r²SCAN+rVV10 gives the etch step *OH + *OH → *O + H2O(g) (H2O forming from OH and a neighbouring OH; once the site has reacted with 2 HCl) on clean rutile-type GeO2(110) (1.07 nm² supercell) (remark: sensitive to the slab's thickness) a O-H distance at the transition state (a bond that the reaction forms) of 1.27 Å, an oxygen–hydrogen separation in the transition state for the bond that breaks of 1.23 Å, a transition-state O-Ge bond length, shorter of the two bonds broken of 1.94 Å, an O-Ge bond length at the saddle point, longer of two broken bonds of 2.83 Å and a ν_imag(TS) (lower bound) of 1382 cm^-1.

r²SCAN+rVV10 predicts that the etch step *OH + *OH → *O + H2O(g) (H2O forming from OH and a neighbouring OH; once the site has reacted with 2 HCl) on Y2O3(111) (bixbyite, Ia-3, clean surface) (1.94 nm² supercell) (remark: the saddle may be that of another motion) has a O-H distance at the transition state (a bond that the reaction forms) of 0.97 Å, an oxygen–hydrogen separation in the transition state for the bond that breaks of 3.06 Å, a O-Y distance at the transition state (a bond that the reaction breaks, shortest of 3) of 2.56 Å and a O-Y distance at the transition state (a bond that the reaction breaks, longest of 3) of 3.16 Å.